Within RPBE, Ni_2/TiC(100) (clean surface) (lowest form found, unreacted with the surface) (remark: the same calculation in r2SCAN+rVV10 missed its lab check) is found to have a cluster binding energy per atom vs. separated adatoms on the surface (positive = bound) of 0.32 eV, an adatom detachment energy (one atom, final state an isolated adatom) of 0.64 eV, an energy per atom relative to the bulk metal of 0.99 eV and a binding energy per atom relative to free atoms (positive = bound) of 3.15 eV.
a 2-atom Fe cluster on α-cristobalite SiO2(101) with 4.9 single silanols per nm² (lowest form found, unreacted with the surface) was studied in rev-vdW-DF2 (remark: the same calculation in r2SCAN+rVV10 missed its lab check; rests on an intact structure that is metastable against reacting with the surface), where its cluster binding energy per atom vs. separated adatoms on the surface (positive = bound) equals 1.09 eV, its adatom detachment energy (one atom, final state an isolated adatom) equals 2.19 eV, its energy per atom relative to the bulk metal equals 3.28 eV and its binding energy per atom relative to free atoms (positive = bound) equals 1.75 eV.
a 4-atom Ag cluster on monolayer 1T-SnS2 (lowest form found, unreacted with the surface) was studied in rev-vdW-DF2 (remark: the same calculation in r2SCAN+rVV10 missed its lab check), where its cluster binding energy per atom vs. separated adatoms on the surface (positive = bound) equals 0.19 eV, its adatom detachment energy (one atom, final state an isolated adatom) equals 0.40 eV, its energy per atom relative to the bulk metal equals 0.87 eV, its binding energy per atom relative to free atoms (positive = bound) equals 1.89 eV and its reaction energy for dissociation into adsorbed fragments of 2 and 2 atoms equals 1.46 eV.
a 6-atom Mn cluster on bare GaAs(110) (lowest form found, unreacted with the surface) was studied in rev-vdW-DF2 (remark: the same calculation in r2SCAN+rVV10 missed its lab check; a larger cell may hold a lower, longer shape; rests on an intact structure that is metastable against reacting with the surface; its magnetic state differs between methods; the flat form isn't level), where its cluster binding energy per atom vs. separated adatoms on the surface (positive = bound) equals 0.37 eV, its adatom detachment energy (one atom, final state an isolated adatom) equals 0.75 eV, its binding energy per atom relative to free atoms (positive = bound) equals 2.51 eV and its reaction energy for dissociation into adsorbed fragments of 3 and 3 atoms equals 0.23 eV.
a 3-atom Fe cluster on bare CoSi2(111), ending in a Si-Co-Si trilayer (lowest form found, unreacted with the surface) was studied in RPBE (remark: the same calculation in r2SCAN+rVV10 missed its lab check; the flat form isn't level), where its cluster binding energy per atom vs. separated adatoms on the surface (positive = bound) equals -0.57 eV, its adatom detachment energy (one atom, final state an isolated adatom) equals -0.17 eV, its energy per atom relative to the bulk metal equals 0.01 eV and its binding energy per atom relative to free atoms (positive = bound) equals 4.26 eV.
W_2 on Cl-terminated Si(100)-(2×1), one Cl per dimer atom (lowest form found, including any reaction with the surface) was studied in HSE06+D3(BJ)//r2SCAN+rVV10 (remark: the same calculation in r2SCAN+rVV10 missed its lab check; an atom lies within the surface; includes the cost of raising sunken adatoms to the surface; it reacts with the surface, and a lower structure may well be missing), where its cluster binding energy per atom vs. separated adatoms on the surface (positive = bound) equals 0.64 eV.
a 3-atom Re cluster on Ag(111) (lowest form found, unreacted with the surface) was studied in r2SCAN+rVV10 (remark: this method missed its lab check), where its cluster binding energy per atom vs. separated adatoms on the surface (positive = bound) equals 2.08 eV, its adatom detachment energy (one atom, final state an isolated adatom) equals 3.57 eV, its energy per atom relative to the bulk metal equals 3.66 eV and its binding energy per atom relative to free atoms (positive = bound) equals 4.30 eV.
Sb6 cluster on Rh(111) (lowest form found, unreacted with the surface) was studied in RPBE (remark: the same calculation in r2SCAN+rVV10 missed its lab check; a larger cell may hold a lower, longer shape), where its cluster binding energy per atom vs. separated adatoms on the surface (positive = bound) equals -0.15 eV, its adatom detachment energy (one atom, final state an isolated adatom) equals -0.50 eV, its binding energy per atom relative to free atoms (positive = bound) equals 3.83 eV, its reaction energy for dissociation into adsorbed fragments of 4 and 2 atoms equals -0.66 eV and its reaction energy for dissociation into adsorbed fragments of 3 and 3 atoms equals -0.76 eV.
Within r2SCAN+rVV10, a 5-atom Ru cluster on fluorinated α-Al2O3(0001), with 15.3 bridging F per nm² (lowest form found, unreacted with the surface) (remark: this method missed its lab check) is found to have a cluster binding energy per atom vs. separated adatoms on the surface (positive = bound) of 2.85 eV, an adatom detachment energy (one atom, final state an isolated adatom) of 4.02 eV, an energy per atom relative to the bulk metal of 3.65 eV, a binding energy per atom relative to free atoms (positive = bound) of 3.03 eV and a reaction energy for dissociation into adsorbed fragments of 3 and 2 atoms of 4.91 eV.
Mn2 cluster on Ir(111) (lowest form found, unreacted with the surface) was studied in r2SCAN+rVV10 (remark: this method missed its lab check), where its cluster binding energy per atom vs. separated adatoms on the surface (positive = bound) equals -0.03 eV, its adatom detachment energy (one atom, final state an isolated adatom) equals -0.06 eV and its binding energy per atom relative to free atoms (positive = bound) equals 3.92 eV.
Ni_6 on bare wz-ZnO(10-10) (lowest form found, unreacted with the surface) was studied in rev-vdW-DF2 (remark: the same calculation in r2SCAN+rVV10 missed its lab check; the intact adatom is only metastable), where its cluster binding energy per atom vs. separated adatoms on the surface (positive = bound) equals 0.97 eV and its adatom detachment energy (one atom, final state an isolated adatom) equals 1.17 eV.
a 2-atom Sb cluster on bare Ge(100), with buckled dimers (p(2×2)) (lowest form found, unreacted with the surface) was studied in r2SCAN+rVV10 (remark: this method missed its lab check; may include a change of the surface itself; the intact adatom is only metastable), where its cluster binding energy per atom vs. separated adatoms on the surface (positive = bound) equals 0.63 eV and its adatom detachment energy (one atom, final state an isolated adatom) equals 1.25 eV.